Simulation summary

| crystal | symmetry | system | theory | result |
|---|---|---|---|---|
| TaVB4 | P6/mmm | - | DFT (r2SCAN) | bulk modulus 277 GPa |
| Sn3WO6 | P1 | - | DFT (r2SCAN) | bulk modulus 6 GPa |
| orthorhombic zinc tin nitride | Pna21 | - | a photodiode's simulation (drift-diffusion, with HSE06's gap and AMSET on r²SCAN's bands) | photodiode bandwidth 10.99 GHz; bandwidth-efficiency product 10.99 GHz; saturation current density 1556.4 A/cm²; quantum efficiency at 248 nm 100 % |
| wolframite-type manganese molybdate | - | - | r²SCAN+U | computed gap's slope with the logarithm of the volume 4.54 eV; gap's slope with pressure -35.7 meV per GPa; computed least direct gap's slope with the logarithm of the volume 5.18 eV; growth of the moments for 1% more volume 0.11 % |
| Ti5MoN6 | C2/m | - | r²SCAN, harmonic | lowest optical phonon at Γ (negative if imaginary) by r2SCAN -86 cm⁻¹; highest phonon at Γ without the LO shift by r2SCAN 617 cm⁻¹; lowest phonon among the waves that double the cell (negative if imaginary) by r2SCAN -90 cm⁻¹; most imaginary phonon (negative, or 0 if there is none) by r2SCAN -90 cm⁻¹; top of the phonon spectrum by r2SCAN 620 cm⁻¹ |
| Ca4ZnO5 | C2/m | carriers: both | HSE06 with spin-orbit coupling where it matters, at 300 K | density-of-states mass of the electrons in HSE06 0.42 mₑ; density-of-states mass of the holes in HSE06 6.05 mₑ |
| YRhGe2 | Immm | - | r²SCAN, from the optical spectrum | plasma energy of the free electrons 3.26 eV |
| YHf2N3(110) surface | I4/mmm | - | DFT (r2SCAN) | work function 1.70 eV |